DFT-r2SCAN predicts that TiBe (Pm-3m) has a wavelength at the reflectance minimum of 700 nm and a R at the reflectance dip of 52 %. DFT-r2SCAN predicts that Sc₃Ru₂Cu (P4/mmm, no. 123) has a wavelength at the reflectance minimum of 610 nm and a R at the reflectance dip of 44 %. r²SCAN+rVV10 predicts that Y6As2PTe3 (C2/m) has a wavelength at the reflectance minimum of 700 nm and a R at the reflectance dip of 20 %. DFT-r2SCAN predicts that Sc₃Au₂ (P4/mbm, no. 127) has a wavelength at the reflectance minimum of 440 nm and a R at the reflectance dip of 35 %. DFT-r2SCAN predicts that SrLaGa₄ (Immm, no. 71) has a wavelength at the reflectance minimum of 540 nm and a R at the reflectance dip of 40 %. DFT-r2SCAN gives HfFe4P12 (Im-3) a wavelength at the reflectance minimum of 550 nm and a R at the reflectance dip of 45 %. DFT-r2SCAN predicts that Sc₅Ir₂ (C2/c, no. 15) has a wavelength at the reflectance minimum of 440 nm and a R at the reflectance dip of 39 %. DFT-r2SCAN gives La₂Mo₂N₅ (P4/mmm, no. 123) a wavelength at the reflectance minimum of 700 nm and a R at the reflectance dip of 35 %. DFT-r2SCAN gives LiScMgPt (F4̄3m, no. 216) a wavelength at the reflectance minimum of 680 nm and a R at the reflectance dip of 30 %. DFT-r2SCAN gives YMg₉Pd₂ (I4₁/amd, no. 141) a wavelength at the reflectance minimum of 460 nm and a R at the reflectance dip of 60 %. DFT-r2SCAN predicts that BaAgAl₂Sn (I4mm, no. 107) has a wavelength at the reflectance minimum of 510 nm and a R at the reflectance dip of 52 %. DFT-r2SCAN predicts that Mg4PdAu3 (R-3m) has a wavelength at the reflectance minimum of 690 nm and a R at the reflectance dip of 80 %. DFT-r2SCAN gives Y₃Ga₄Al₄ (Immm, no. 71) a wavelength at the reflectance minimum of 740 nm and a R at the reflectance dip of 56 %. DFT-r2SCAN predicts that HfMnCo₄ (F4̄3m, no. 216) has a wavelength at the reflectance minimum of 480 nm and a R at the reflectance dip of 53 %. DFT-r2SCAN gives Sr₂InTeO₆ (P2₁/c, no. 14) a wavelength at the reflectance minimum of 450 nm and a R at the reflectance dip of 8 %. DFT-r2SCAN predicts that YIrAl₅ (P4/mmm, no. 123) has a wavelength at the reflectance minimum of 420 nm and a R at the reflectance dip of 44 %. DFT-r2SCAN gives Sr₂Pd₄GaSi₃ (P4̄m2, no. 115) a wavelength at the reflectance minimum of 670 nm and a R at the reflectance dip of 68 %. DFT-r2SCAN predicts that La2GaAl7 (P4mm) has a wavelength at the reflectance minimum of 510 nm and a R at the reflectance dip of 57 %. DFT-r2SCAN predicts that Lu₅Ge₃O (P6₃/mcm, no. 193) has a wavelength at the reflectance minimum of 560 nm and a R at the reflectance dip of 40 %. r²SCAN+rVV10 gives Tl₈HgS₄ (R3̄m, no. 166) a wavelength at the reflectance minimum of 490 nm and a R at the reflectance dip of 36 %. DFT-r2SCAN gives BaAuInGa2 (Imm2) a wavelength at the reflectance minimum of 470 nm and a R at the reflectance dip of 52 %. DFT-r2SCAN gives Ag₄Zn₈In (Pmm2, no. 25) a wavelength at the reflectance minimum of 600 nm and a R at the reflectance dip of 69 %. DFT-r2SCAN gives Ag₃Bi (P6₃/mmc, no. 194) a wavelength at the reflectance minimum of 500 nm and a R at the reflectance dip of 59 %. DFT-r2SCAN gives Ca₃RhC₄ (C2/m, no. 12) a wavelength at the reflectance minimum of 560 nm and a R at the reflectance dip of 27 %. DFT-r2SCAN predicts that Sc₃P₂ (Pnma, no. 62) has a wavelength at the reflectance minimum of 580 nm and a R at the reflectance dip of 28 %. DFT-r2SCAN gives La2YMgCo (P4/mmm) a wavelength at the reflectance minimum of 420 nm and a R at the reflectance dip of 46 %. r²SCAN+rVV10 gives CaSnAs (P4/nmm, no. 129) a wavelength at the reflectance minimum of 740 nm and a R at the reflectance dip of 35 %. DFT-r2SCAN gives HfZrBiP (P3̄m1, no. 164) a wavelength at the reflectance minimum of 460 nm and a R at the reflectance dip of 44 %. DFT-r2SCAN gives Mg₃IrZn₈ (R3m, no. 160) a wavelength at the reflectance minimum of 390 nm and a R at the reflectance dip of 62 %. DFT-r2SCAN gives Y₃Ir₂In₄ (P6̄, no. 174) a wavelength at the reflectance minimum of 400 nm and a R at the reflectance dip of 45 %. DFT-r2SCAN predicts that Y₂RhIr (P4/mmm, no. 123) has a wavelength at the reflectance minimum of 480 nm and a R at the reflectance dip of 30 %. DFT-r2SCAN gives Co2ZrGe (Fm-3m) a wavelength at the reflectance minimum of 460 nm and a R at the reflectance dip of 47 %.